Computed values

## alpha-dibismuth triselenide
r²SCAN+D3(BJ) results
mean electron mass: 0.13 m_e
lab value: electron mass = 0.16 m_e (density-of-states, from transport, extrapolated to band edge)

## monoclinic hafnium(IV) oxide, [001] axis strained uniaxially by -3%
GGA-PBEsol results
longest distance from Hf to its first shell of neighbours: 2.191 Å
mean transverse strain: 0.557 %

## CoV2Se4 (#12), [100] axis strained uniaxially by +2%
LDA results
volume: 16 Å³/atom

## PdPt2 (#164), constrained to the PdNi2 lattice
PW91 results
density of states within about 0.2 eV of the Fermi level: 1.225 states/eV per atom
mean Fermi velocity: 4.796 10⁵ m/s

## Zr5SiN8 (#216)
PET-OMat-S (machine-learned potential) results
remark: without LO-TO splitting
top optical phonon: 780 cm-1

## Cd2MgF6 (#164)
LDA (VWN) results
remark: doubtful
hole mass (harmonic mean over directions): 7.229 m_e

## Mn6AlGaC2 (#225), [111] axis strained uniaxially by +1.6%
GGA-PBE results
lattice constant a: 7.641 Å
density: 6.707 g/cm³
mean distance to the nearest neighbour: 2.065 Å
shortest distance from Al to its first shell of neighbours: 2.683 Å
longest distance from Al to its first shell of neighbours: 2.720 Å
mean transverse strain: -0.449 %

## Pb2Al3 (#71)
GGA-PBEsol results
volume: 23 Å³/atom